Relaxed structures from a DFT study of P on O's site in SiO2 (P3221)

They can include metastable forms, forms that only their symmetry keeps from distorting, and reference structures, such as a clean host or a free molecule. Many lattices were held, and may come from another functional. Learned potentials proposed many of the starting structures, and made any amorphous part.

A supercell with the defect (47 O, 1 P and 24 Si atoms, charge +1, net moment 2 μB), relaxed in r2SCAN:
72
Lattice="0 -8.5203 -5.416 0 8.5203 -5.416 9.8384 0 -5.416" pbc="T T T"
O 8.141 0.639 -13.822
O 6.357 -1.207 -13.262
O 8.737 3.159 -13.299
Si 9.833 -4.285 -12.786
Si 7.24 -0.011 -12.65
Si 9.719 4.271 -12.656
O 9.02 -2.952 -12.332
O 6.279 1.071 -11.958
O 8.792 5.425 -12.019
O 8.267 -0.577 -11.499
O 3.23 -0.549 -11.529
O 5.659 3.583 -11.52
Si 9.045 -1.919 -11.116
Si 3.775 -1.923 -10.909
Si 6.198 2.228 -10.829
Si 8.717 6.529 -10.835
O 7.648 -5.945 -10.162
O 5.216 -1.634 -10.198
O 2.751 2.508 -10.171
O 7.662 2.501 -10.211
O 2.825 -2.443 -9.724
O 0.282 1.797 -9.691
O 7.741 5.982 -9.675
P 7.807 -3.021 -9.628
O 5.209 1.749 -9.647
Si 1.369 -2.291 -9.072
Si 8.667 1.995 -9.053
Si 8.673 -6.5 -9.034
Si 3.75 1.993 -9.006
Si 6.282 6.211 -9.036
Si 5.903 -2.21 -8.867
O 0.976 -3.771 -8.54
O 3.241 0.595 -8.378
O 8.105 0.638 -8.371
O 5.746 4.826 -8.405
O 5.244 -3.538 -8.3
O 8.797 3.134 -7.909
O 3.649 -5.506 -7.758
O 1.413 -1.23 -7.844
O 6.21 -1.091 -7.776
O 3.824 3.117 -7.842
Si 2.337 -0.059 -7.209
Si 7.206 0.043 -7.167
Si 4.775 4.27 -7.238
Si 4.53 -4.34 -7.086
O 1.345 -7.315 -6.611
O 1.376 1.068 -6.569
O 3.885 5.475 -6.639
O 6.265 1.167 -6.507
O 3.62 -3.273 -6.307
O 0.786 -4.828 -6.07
O 3.297 -0.673 -6.061
O 0.823 3.611 -6.123
O 8.162 -0.61 -6.046
O 5.677 3.685 -6.022
Si 1.302 -6.222 -5.425
Si 1.304 2.226 -5.442
Si 6.175 2.3 -5.364
Si 3.784 -2.012 -5.306
O 0.575 -1.687 -4.904
O 5.304 -1.803 -4.808
O 2.755 2.507 -4.8
O 0.337 6.766 -4.777
O 0.278 1.732 -4.293
O 5.2 1.837 -4.164
O 2.901 -2.368 -4
Si 1.369 -2.205 -3.566
Si 3.694 1.988 -3.596
O 3.149 0.567 -3.062
O 0.753 -3.603 -3.038
O 1.242 -1.11 -2.39
Si 2.244 0.035 -1.833

A supercell with the defect (47 O, 1 P and 24 Si atoms, charge +1, net moment 2 μB), relaxed in HSE06:
72
Lattice="0 -8.5203 -5.416 0 8.5203 -5.416 9.8384 0 -5.416" pbc="T T T"
O 8.142 0.649 -13.814
O 6.358 -1.195 -13.271
O 8.739 3.165 -13.304
Si 7.243 -0.009 -12.651
Si 9.719 4.271 -12.657
O 9.033 -2.962 -12.322
O 6.289 1.067 -11.95
O 8.796 5.414 -12.005
O 3.241 -0.56 -11.541
O 8.262 -0.591 -11.508
O 5.664 3.574 -11.526
Si 9.044 -1.922 -11.119
Si 3.775 -1.928 -10.91
Si 6.194 2.223 -10.827
Si 8.714 6.523 -10.833
O 5.206 -1.637 -10.188
O 2.734 2.503 -10.152
O 7.647 2.502 -10.195
O 7.632 -5.936 -10.146
O 2.814 -2.44 -9.736
O 5.194 1.748 -9.659
O 0.262 1.797 -9.704
O 7.726 5.988 -9.682
P 7.793 -3.023 -9.641
Si 1.367 -2.286 -9.072
Si 8.666 2 -9.055
Si 8.665 -6.493 -9.032
Si 3.747 1.995 -9.002
Si 6.275 6.219 -9.035
Si 5.9 -2.202 -8.862
O 0.985 -3.762 -8.534
O 3.251 0.602 -8.364
O 8.118 0.646 -8.365
O 5.751 4.837 -8.396
O 5.254 -3.527 -8.285
O 1.419 -1.222 -7.853
O 8.811 3.139 -7.917
O 3.665 -5.499 -7.769
O 6.226 -1.082 -7.785
O 3.833 3.123 -7.849
Si 0.007 -4.287 -7.37
Si 2.342 -0.06 -7.208
Si 7.221 0.044 -7.169
Si 4.782 4.27 -7.238
Si 4.54 -4.341 -7.085
O 1.357 -7.326 -6.599
O 1.387 1.063 -6.563
O 3.894 5.467 -6.63
O 6.286 1.162 -6.501
O 3.632 -3.283 -6.299
O 0.796 -4.84 -6.08
O 3.293 -0.691 -6.067
O 8.172 -0.621 -6.056
O 0.83 3.603 -6.14
O 5.681 3.674 -6.032
Si 1.297 -6.23 -5.422
Si 1.303 2.225 -5.447
Si 6.174 2.295 -5.366
Si 3.777 -2.021 -5.304
O 0.556 -1.679 -4.892
O 5.287 -1.802 -4.795
O 2.743 2.51 -4.792
O 0.324 6.763 -4.764
O 0.265 1.738 -4.311
O 5.186 1.829 -4.183
O 2.882 -2.376 -4.011
Si 1.359 -2.199 -3.565
Si 3.691 1.991 -3.6
O 3.149 0.577 -3.057
O 0.739 -3.59 -3.036
O 1.251 -1.105 -2.393
Si 2.252 0.034 -1.833

A supercell with the defect (47 O, 1 P and 24 Si atoms, charge +1, net moment 2 μB), relaxed in PBEsol:
72
Lattice="0 -8.5203 -5.416 0 8.5203 -5.416 9.8384 0 -5.416" pbc="T T T"
O 8.143 0.621 -13.823
O 6.332 -1.214 -13.252
O 8.703 3.161 -13.287
Si 9.826 -4.284 -12.785
Si 9.702 4.282 -12.661
Si 7.226 -0.013 -12.642
O 9.005 -2.937 -12.351
O 6.256 1.086 -11.973
O 8.769 5.453 -12.042
O 8.243 -0.572 -11.468
O 3.246 -0.525 -11.508
O 5.651 3.608 -11.494
Si 9.035 -1.925 -11.103
Si 3.791 -1.916 -10.901
Si 6.198 2.236 -10.824
Si 8.72 6.544 -10.833
O 7.663 -5.937 -10.179
O 5.257 -1.641 -10.215
O 2.771 2.525 -10.184
O 7.68 2.513 -10.229
O 2.853 -2.439 -9.695
O 0.301 1.793 -9.667
O 7.753 5.977 -9.664
P 7.85 -3.089 -9.61
O 5.23 1.739 -9.623
Si 1.375 -2.295 -9.067
Si 8.67 1.991 -9.054
Si 8.674 -6.506 -9.031
Si 3.754 1.988 -9.003
Si 6.278 6.209 -9.04
Si 5.942 -2.244 -8.88
O 0.98 -3.79 -8.552
O 3.234 0.575 -8.398
O 8.106 0.617 -8.391
O 5.737 4.81 -8.424
O 5.26 -3.581 -8.332
O 8.778 3.124 -7.891
O 1.389 -1.238 -7.824
O 6.22 -1.125 -7.763
O 3.806 3.104 -7.819
O 3.635 -5.522 -7.743
Si 2.321 -0.052 -7.209
Si 7.204 0.039 -7.172
Si 4.766 4.273 -7.237
Si 4.526 -4.34 -7.093
O 1.331 -7.31 -6.617
O 1.353 1.094 -6.595
O 3.865 5.485 -6.649
O 6.247 1.174 -6.53
O 3.606 -3.243 -6.349
O 0.78 -4.809 -6.052
O 0.812 3.641 -6.11
O 3.286 -0.639 -6.04
O 8.167 -0.576 -6.022
O 5.68 3.706 -6.011
Si 1.307 -6.215 -5.421
Si 1.305 2.242 -5.446
Si 6.175 2.303 -5.37
Si 3.782 -2 -5.315
O 0.582 -1.659 -4.907
O 5.314 -1.789 -4.827
O 2.772 2.523 -4.818
O 0.358 6.771 -4.792
O 0.297 1.73 -4.278
O 5.213 1.823 -4.154
O 2.91 -2.387 -3.998
Si 1.37 -2.206 -3.568
Si 3.694 1.981 -3.599
O 0.742 -3.62 -3.065
O 3.141 0.549 -3.079
O 1.239 -1.131 -2.364
Si 2.245 0.033 -1.826

A supercell with the defect (47 O, 1 P and 24 Si atoms, charge +1, net moment 2 μB), relaxed in RPBE:
72
Lattice="0 -8.5203 -5.416 0 8.5203 -5.416 9.8384 0 -5.416" pbc="T T T"
O 8.14 0.589 -13.846
O 8.712 3.123 -13.257
O 6.309 -1.223 -13.234
Si 9.802 -4.287 -12.774
Si 9.7 4.271 -12.651
Si 7.214 -0.011 -12.648
O 8.966 -2.941 -12.342
O 6.243 1.106 -11.995
O 8.749 5.445 -12.048
O 3.229 -0.513 -11.491
O 8.239 -0.549 -11.46
O 5.671 3.641 -11.489
Si 9.03 -1.909 -11.103
Si 3.782 -1.914 -10.899
Si 6.21 2.252 -10.832
Si 8.717 6.545 -10.835
O 7.69 -5.939 -10.189
O 5.256 -1.621 -10.222
O 2.784 2.535 -10.196
O 7.704 2.519 -10.247
O 2.855 -2.458 -9.685
O 0.323 1.765 -9.653
O 7.76 5.972 -9.652
P 7.852 -3.039 -9.589
O 5.248 1.748 -9.62
Si 1.369 -2.297 -9.066
Si 8.676 1.98 -9.056
Si 8.686 -6.525 -9.028
Si 3.761 1.989 -9.007
Si 6.276 6.203 -9.035
Si 5.927 -2.231 -8.879
O 0.96 -3.794 -8.546
O 5.266 -3.597 -8.359
O 3.244 0.563 -8.415
O 8.103 0.589 -8.416
O 5.74 4.791 -8.428
O 8.756 3.108 -7.875
O 1.376 -1.231 -7.823
O 3.794 3.096 -7.806
O 3.645 -5.537 -7.731
O 6.182 -1.122 -7.741
Si 2.321 -0.043 -7.216
Si 7.195 0.041 -7.177
Si 4.762 4.27 -7.23
Si 4.534 -4.336 -7.1
O 3.849 5.49 -6.657
O 1.315 -7.3 -6.635
O 1.349 1.115 -6.61
O 6.243 1.196 -6.552
O 3.602 -3.229 -6.374
O 0.825 3.667 -6.084
O 0.766 -4.8 -6.035
O 3.288 -0.619 -6.034
O 8.164 -0.566 -6.02
O 5.681 3.723 -5.99
Si 1.308 -6.215 -5.42
Si 1.319 2.251 -5.44
Si 6.19 2.309 -5.368
Si 3.784 -1.994 -5.321
O 0.589 -1.655 -4.917
O 5.32 -1.781 -4.831
O 2.797 2.525 -4.821
O 0.364 6.779 -4.806
O 0.318 1.721 -4.263
O 5.241 1.802 -4.144
O 2.915 -2.406 -4.002
Si 1.37 -2.218 -3.572
Si 3.713 1.968 -3.596
O 0.743 -3.64 -3.068
O 3.155 0.529 -3.083
O 1.228 -1.138 -2.365
Si 2.237 0.032 -1.829
